formula  symmetry  case  functional  calculated bandgap energy [eV]  experiment
Ti2Cu2InGa  P-6m2  at the lattice parameters of Ti2Pd2InGa  HSE06  0.00  -
Ge2BiSbTe5  Cm  -  HSE06  0.15  -
PtNiGe2Si2  R-3m  [0001] axis strained by +2.4%, remaining dimensions unchanged  PBEsol  0.00  -
YPdMgGe2  I-4m2  -  r2SCAN  0.00  -
Sr3Ti2ZrO9  P-3m1  +1.2% (0001) biaxial strain  HLE16  2.08  -
Zn2Sc6O  Fm-3m  at the lattice parameters of Mg2Sc6O  HSE06  0.00  -
TiGeO4  I-4m2  1 + 1 superlattice  r2SCAN  2.84  -
wurtzite magnesium telluride  P6_3mc  ε_biax = +1.5% in the (0001) plane, all other strains zero  rMGGAC  3.92  unstrained MgTe (β, wurtzite, P63mc): band gap = 3.49 eV (direct)